Simulation summary

When VHBr (Pmmn) is calculated with HSE06, the calculated least direct gap is 2.20 eV. We ran r2SCAN on Zn3AlCrN4 (P3m1) and found that its calculated least direct gap is 1.30 eV. When Ni3SnO5 (P-1) is calculated with r²SCAN+U+rVV10, the calculated least direct gap is 1.29 eV. Experimentally, NaAgF4 (I4/mcm) has a density of 4.23 g/cm³ (KBrF4 type, powder, X-ray density). We ran r²SCANh on NaAgF4 (I4/mcm) and found that its calculated least direct gap is 3.03 eV, its density is 4.37 g/cm³ and its energy above competing phases is -94 meV/atom. When AlSiAsTe (F-43m) is calculated with HSE06, the calculated least direct gap is 2.38 eV, the calculated band gap with spin-orbit coupling is 2.29 eV, the density is 2.24 g/cm³ and the energy above competing phases is 204 meV/atom. When NaBrF2 (R-3m) is calculated with HSE06, the calculated least direct gap is 3.21 eV and the calculated band gap with spin-orbit coupling is 2.98 eV. We ran HSE06 on Cu2Fe2TeSe3 (C2) and found that its calculated least direct gap is 1.30 eV and its calculated band gap with spin-orbit coupling is 1.12 eV. When wurtzite-derived BeCN2 is calculated with HSE06, the calculated least direct gap is 7.17 eV.